Computed values

- diamond cubic Si in Fd-3m, interstitial Sc, charge 0, spin 3/2, about Td symmetry, nucleus: Si with 4 Si at 2.35 to 2.36 Å, 5.96 Å from the atom with the most spin, mean of 12 alike: PBEsol on HSE06 geometries (remark: the ground state is unsure; sensitive to the k-mesh; the isotropic part lacks core polarization) ²⁹Si a_iso -6.64 MHz, ²⁹Si dipolar hyperfine coupling T (A∥ = a_iso + 2T) -0.21 MHz